Calculated properties

According to r2SCAN, tetragonal Ni$_5$GeB (space group P4/mmm) has an ε$_2$ at 0.5 eV excluding the intraband (Drude) term of 60, an ε$_2$ at 0.75 eV excluding the intraband (Drude) term of 44, an ε$_2$ at 1 eV excluding the intraband (Drude) term of 53, an ε$_2$ at 1.25 eV excluding the intraband (Drude) term of 40, an ε$_2$ at 1.5 eV excluding the intraband (Drude) term of 37 and an ε$_2$ at 2 eV excluding the intraband (Drude) term of 25.